(100)-oriented LaZrAs surface [No. 129], 10.4 Å thick film by mBEEF => density of states N(E) averaged over approximately E<sub>F</sub> ± 0.2 eV 0.951 states/eV per atom
Sr5Sn2 [C2/c], (001) surface, 12.6 Å film by BEEF-vdW => density of states N(E) averaged over approximately E<sub>F</sub> ± 0.2 eV 0.836 states/eV per atom
Bi2Te3-type In2Te3 [R-3m], Ca substituting for In, 1 in 14 by r2SCAN+rVV10 (remark: doubtful: the cells may differ in a second way, such as a distortion that only some of them made, so their differences needn't come from the stated change) => density of states N(E) averaged over approximately E<sub>F</sub> ± 0.4 eV 0.365 states/eV per atom
(100)-oriented YZnRhGe<sub>2</sub> surface [No. 119], 4.0 Å thick film by r2SCAN+rVV10 => work function φ 4.04 eV
(11-20)-oriented KNaGe<sub>2</sub>As<sub>2</sub> surface [No. 156], 3.8 Å thick film by HSE => average distance from each atom to its closest neighbor 2.611 Å, distance between the top and bottom atomic planes of the slab 3.147 Å, min. internuclear distance 2.374 Å
WPt3Cu2 [P4/mmm], (110) surface, 3.9 Å film by r²SCAN => density of states N(E) averaged over approximately E<sub>F</sub> ± 0.2 eV 0.754 states/eV per atom
SrTiSn3 [P63/mmc], (11-20) surface, 10.4 Å film by HSE => density of states N(E) averaged over approximately E<sub>F</sub> ± 0.2 eV 0.482 states/eV per atom
SrMg<sub>6</sub>Au<sub>4</sub> [No. 187], neutral Mg-on-Au antisite (9-fold site), relative to the pure elements, supercell of 33 atoms by MACE-MPA-0 (machine-learned potential) => E<sub>f</sub> 2.50 eV
PtAu<sub>3</sub> [No. 47] by GGA-PBEsol => volume 16.5 Å³ per atom
HfZrVTeSe<sub>5</sub> [No. 1] by r2SCAN+D3(BJ) => ΔE<sub>f</sub> -1.19 eV per atom
Ta<sub>2</sub>Pt<sub>9</sub>Al [No. 123], neutral Pt vacancy (site 2 of 4), relative to the pure elements, supercell of 24 atoms by r²SCAN => E<sub>f</sub> 1.71 eV
YHf<sub>2</sub>Rh<sub>3</sub> [No. 123] by SevenNet-0 (machine-learned potential) => volume 18.6 Å³ per atom
Sn<sub>2</sub>PbCdTe<sub>4</sub> [No. 65] by GGA-PBEsol => mean nearest-neighbour (NN) distance of tin for a coordination number of 6 3.120 Å
Cu<sub>2</sub>HgSnS<sub>2</sub>Te<sub>2</sub> [No. 5], Zn at the Cu position, 1/8 substitution by r2SCAN+SOC (remark: doubtful: it includes the strain energy of another functional's geometry) => substitutional energy -0.19 eV
RhZnSb [F-43m], (110) surface, 12.8 Å film by r2SCAN+D3(BJ) => γ<sub>surf</sub> 1.30 J/m²
Ag3Te [P63/mmc], (0001) surface, 9.5 Å film by AM05 => work function φ 4.15 eV
(010)-oriented Rb<sub>2</sub>AgCl<sub>7</sub> surface [No. 12], 6.9 Å thick film by r²SCAN => electron affinity 6.16 eV
alpha-niobium(IV) oxide by r²SCAN => cell parameter a 13.73 Å, length of lattice vector c 5.990 Å; vs expt.: a = 13.71, c = 5.985 Å (tetragonal, distorted rutile superstructure, X-ray diffraction)
HfCo<sub>6</sub>Si<sub>6</sub> [No. 191] by PET-OMat-S (machine-learned potential) => bulk modulus B<sub>0</sub> 206 GPa
Ti<sub>3</sub>GaAl<sub>2</sub>, (100) surface slab, film thickness ca. 8 Å, Miller indices {112} in the underlying tetragonal lattice, Sn substitution at the outermost Al positions by r²SCAN => density of states N(E) averaged over approximately E<sub>F</sub> ± 0.2 eV 0.816 states/eV per atom
Ag<sub>5</sub>In<sub>4</sub> [No. 2], neutral In vacancy (next to 9 Ag and 3 In), simulation box of 36 atoms by DFT-LDA => density of states N(E) averaged over approximately E<sub>F</sub> ± 0.4 eV 0.335 states/eV per atom
Pd2Si [P31m], Al substituting for Pd (4-fold site), 1 in 18 by GAM (remark: doubtful: it includes the strain energy of another functional's geometry) => substitutional energy 1.44 eV
Rh<sub>3</sub>Ga [No. 221] by HSE => calculated band gap 0.00 eV
RaCd<sub>2</sub>Sb<sub>2</sub> [No. 164] by PET-MAD-S 1.6 (machine-learned potential) (remark: without LO-TO splitting) => top zone-centre optical mode 145 1/cm
Li<sub>2</sub>HfBr<sub>6</sub> [No. 162], neutral Br vacancy, simulation box of 27 atoms by HLE16 => total spin moment m<sub>s</sub> of the cell 0.996 μ_B, largest on-site spin moment 0.496 μ_B
Sr2SnO4 [Cmce], Sc substituting for Sn, 16.7% Sc by GGA-PBEsol => total spin moment m<sub>s</sub> of the cell 1 μ_B, largest on-site spin moment 0.180 μ_B
(100)-oriented Ni<sub>2</sub>AuZn surface [No. 119], 5.6 Å thick film by GGA-PBEsol => γ<sub>surf</sub> 1.88 J/m²
Sc<sub>3</sub>InAl<sub>2</sub>N<sub>6</sub> [No. 47], neutral Sc-on-In antisite, relative to the pure elements, supercell of 48 atoms by PET-OMat-S (machine-learned potential) => E<sub>f</sub> -4.74 eV
BaMg2Bi2 [I4/mmm] by HSE => calculated min. direct gap 0.862 eV
La<sub>7</sub>Bi<sub>2</sub>SbN<sub>2</sub> [No. 139], Fe at the Bi position, 1/4 substitution by GGA-PBEsol => substitutional energy 4.10 eV
TaNb<sub>6</sub>Mo<sub>2</sub> [No. 12] by PET-OMat-S (machine-learned potential) => ΔE<sub>f</sub> -0.06 eV per atom
Sr<sub>2</sub>Cu<sub>4</sub>GaSn<sub>3</sub> [No. 115], neutral interstitial Xe, relative to the pure elements, supercell of 30 atoms by PET-MAD-S 1.6 (machine-learned potential) => E<sub>f</sub> 5.02 eV